Computed values

AM05 gives Pt<sub>2</sub>Ca<sub>2</sub>Mg in Immm a density of states within about 0.2 eV of the Fermi level of 0.409 states/eV per atom.
DFT-r2SCAN gives MgZn4SSe4 in R3m (at 1.5 GPa) a volume of 22 Å³ per atom.
DFT-HSE06 gives HgZn3STe3 in Amm2 a computed smallest direct gap of 0.966 eV and a hole mass (harmonic mean over directions) of 0.212 m_e.
BEEF-vdW gives ordered Ti<sub>2</sub>BiSb<sub>2.5</sub>As<sub>0.5</sub> in Amm2 a formation energy of -0.3 eV per atom.
r2SCAN+D3(BJ) predicts that InBiSe2Te in Cm has a lattice constant a of 7.107 Å, a lattice constant b of 4.108 Å, a lattice constant c of 9.955 Å, a density of 6.962 g/cm³, a mean distance to the nearest neighbour of 2.861 Å and a mean distance from Bi to its 6 nearest neighbours of 3.046 Å.
DFT-PBEsol predicts that MnFrBr<sub>2</sub>Cl in Cmcm (remark: not the ground state) has an electron effective mass of 1.47 electron masses.
PET-MAD-S 1.6 (machine-learned potential) gives TlScS<sub>2</sub> in R-3m (remark: without LO-TO splitting) a highest zone-center phonon of 309 cm⁻¹.
PET-MAD-S 1.6 (machine-learned potential) gives AgLuSSe in R-3m (+3% equibiaxial strain in (11-20), other strain components zero) an energy relative to the unstrained cell of 17.41 meV/atom and a mean in-plane stress, positive in tension of 3.887 GPa.
DFT-r2SCAN predicts that Pb<sub>2</sub>PtCaO<sub>6</sub> in Cmmm has a lowest optical phonon at the zone centre (negative if imaginary) of 72.02 cm⁻¹.
HSE06+D3 predicts that ordered In<sub>0.5</sub>Al<sub>0.5</sub>Cl<sub>3</sub> in C2 (ε<sub>biax</sub> = +1% in the (001) plane) has a volume of 26 Å³ per atom.
DD-RSH-CAM predicts that YCO in C2/m (lattice parameters set to LaCO values) has a computed band gap of 5.6 eV.
DFT-HSE06 gives Cd8S6SeTe in R3m a formation energy of -0.7 eV per atom.